Computed values

Fd-3m YPt2(100) on Pnma Ca2Sn(001); r2SCAN+rVV10 (remark: this method failed a lab check: work of separation); interfacial work of separation 2.10 J/m2
film of hexagonal NbAu$_{2}$(11$\bar{2}$0) on tetragonal SrWO$_{4}$(001); r2SCAN+rVV10; minimum distance across the interface d$_{min}$ 1.84 Å; interface dipole potential 1.03 eV
junction between Al$_{0.5}$Ga$_{0.5}$As$_{0.5625}$P$_{0.4375}$ and In$_{x}$Al$_{1-x}$P (x = 0.1875) on GaP$_{0.5625}$Sb$_{0.4375}$(001); HSE06 with spin–orbit coupling; conduction band step from Al$_{0.5}$Ga$_{0.5}$As$_{0.5625}$P$_{0.4375}$ to In$_{0.1875}$Al$_{0.8125}$P -0.266 eV; valence band step from In$_{0.1875}$Al$_{0.8125}$P to Al$_{0.5}$Ga$_{0.5}$As$_{0.5625}$P$_{0.4375}$ 0.436 eV; calculated band gap of Al$_{0.5}$Ga$_{0.5}$As$_{0.5625}$P$_{0.4375}$ 1.72 eV; calculated band gap of In$_{0.1875}$Al$_{0.8125}$P 1.89 eV
film of rhombohedral PdCoO$_{2}$(01$\bar{1}$2) on cubic Cs(110); r2SCAN+rVV10; interfacial work of separation 1.09 J/m2; minimum distance across the interface d$_{min}$ 2.75 Å; CPD 2.84 eV
film of tetragonal CuMnAs(001) on cubic TbAs(100); r2SCAN+rVV10; interfacial work of separation 1.92 J/m2; minimum distance across the interface d$_{min}$ 2.35 Å; CPD 0.925 eV
junction between GaAs and GaAs$_{1-x}$Sb$_{x}$ (x = 0.4375) on GaAs(001); HSE06 with spin–orbit coupling; conduction band step from GaAs to GaAs$_{0.5625}$Sb$_{0.4375}$ 0.151 eV; valence band step from GaAs$_{0.5625}$Sb$_{0.4375}$ to GaAs -0.589 eV; calculated band gap of GaAs 1.30 eV; calculated band gap of GaAs$_{0.5625}$Sb$_{0.4375}$ 0.866 eV
R-3m NaHF2(01-12) on P63mc CdSe(11-20); r2SCAN+rVV10; interfacial work of separation 0.229 J/m2; minimum distance across the interface d$_{min}$ 2.41 Å; interface dipole potential -0.854 eV
Mg$_{3}$Se$_{2}$S (Cmc2$_{1}$); r²SCAN; bulk elastic modulus 53 GPa